{"compound": "Pt1 Ti1", "space_group": "Pnma", "method": "r2SCAN", "remark": "doubtful: it includes the strain energy of another functional's geometry", "formation enthalpy [eV/atom]": -0.99}
{"compound": "As1 B8 N3 P4", "space_group": "Pmm2", "method": "optPBE-vdW", "formation enthalpy [eV/atom]": -0.25}
{"compound": "Ca1 In4 Ir1", "space_group": "Pmma", "method": "r2SCAN", "formation enthalpy [eV/atom]": -0.47}
{"compound": "Ga3 In5 S8", "space_group": "Cm", "method": "r²SCAN+D3(BJ)", "remark": "doubtful: it includes the strain energy of another functional's geometry", "formation enthalpy [eV/atom]": -0.75}